Calculated properties

formula, symmetry, case, functional, remark, result
Ba2NbPbO6, P4/mmm, -, LDA, doubtful: it includes the strain energy of another functional's geometry, ΔEf -2.68 eV/atom
GaAl3O6, Cm, "uniaxial ε_[100] = +2%, ε⊥ = 0", PBE, -, electron effective mass 0.34 mₑ